First-principles data

PtPdSi2 (space group Pmc21, #26)
functional: GGA-PBEsol
electronic DOS in a window of about ±0.4 eV centered on the Fermi energy: 0.253 states/eV per atom

Nb6ZrV2Cr3 (space group Cmmm, #65)
functional: HSE06 hybrid DFT
electronic DOS in a window of about ±0.4 eV centered on the Fermi energy: 0.911 states/eV per atom
Nb2VCr–Nb2ZrCr mixing energy (P4/mmm endmembers as reference): 49.53 meV/atom

Ti3AuN2 (space group P63/mmc), neutral Au vacancy, 48-atom cell
functional: GGA-PBEsol
electronic DOS in a window of about ±0.4 eV centered on the Fermi energy: 0.593 states/eV per atom

Y7Pt2Se2 (space group Imm2, #44), neutral vacant yttrium site (Va_Y) (next to 2 Pt and 2 Se), periodic cell with 33 atoms
functional: GGA-PBEsol
electronic DOS in a window of about ±0.4 eV centered on the Fermi energy: 0.847 states/eV per atom

Ag2CuSbS4 (space group I-42m, #121), substitutional selenium impurity at the sulfur site (Se_S), 1 of 16 replaced
functional: r2SCAN meta-GGA
remark: doubtful: the average over energy may be far from the value at the Fermi level itself, and can even change the other way
electronic DOS in a window of about ±0.4 eV centered on the Fermi energy: 0.186 states/eV per atom

ordered Sn0.125Ge0.875 (space group Imm2, #44), substitutional silicon impurity at the germanium site (Si_Ge) (site 7 of 7), 1 of 28 replaced
functional: optB88-vdW
electronic DOS in a window of about ±0.4 eV centered on the Fermi energy: 0.087 states/eV per atom

6R-tantalum disulfide (space group R3m, #160)
functional: DFT-LDA
electronic DOS in a window of about ±0.4 eV centered on the Fermi energy: 0.535 states/eV per atom

AgSbSeS2 (space group Cm)
functional: r2SCAN+D3(BJ)
electronic DOS in a window of about ±0.4 eV centered on the Fermi energy: 0.402 states/eV per atom

NbRu3Si2 (space group P4/mmm, #123), substitutional tantalum impurity at the niobium site (Ta_Nb), 1 of 4 replaced
functional: GGA-PBEsol
electronic DOS in a window of about ±0.4 eV centered on the Fermi energy: 0.529 states/eV per atom

Sc3Cu4Si4 (space group C2/m, #12), neutral vacant silicon site (Va_Si) (3-fold site), periodic cell with 33 atoms
functional: HSE06 hybrid DFT
electronic DOS in a window of about ±0.4 eV centered on the Fermi energy: 0.258 states/eV per atom

W3VS6Se2 (space group Imm2, #44), neutral sulfur on the selenium site (S_Se), periodic cell with 24 atoms
functional: optB88-vdW
electronic DOS in a window of about ±0.4 eV centered on the Fermi energy: 0.323 states/eV per atom

CoPd3Se6 (space group R-3)
functional: r2SCAN meta-GGA
electronic DOS in a window of about ±0.4 eV centered on the Fermi energy: 0.486 states/eV per atom

Mg5Rh4Pt (space group P4/mmm), Pd substituting for Pt, 1 in 4
functional: r2SCAN+SOC
electronic DOS in a window of about ±0.4 eV centered on the Fermi energy: 0.515 states/eV per atom

AlGeTe3, Bi substituting for Ge in a sheet, 1 in 4
functional: GGA-PBEsol
electronic DOS in a window of about ±0.4 eV centered on the Fermi energy: 0.376 states/eV per atom

RhCo3Al4 (space group P4/mmm, #123), substitutional ruthenium impurity at the rhodium site (Ru_Rh), 1 of 4 replaced
functional: PBEsol+SOC
electronic DOS in a window of about ±0.4 eV centered on the Fermi energy: 0.419 states/eV per atom

Ti3N (space group R-3c, #167), neutral titanium interstitial (Ti_i), periodic cell with 32 atoms
functional: rMS-RPBEl
electronic DOS in a window of about ±0.4 eV centered on the Fermi energy: 0.754 states/eV per atom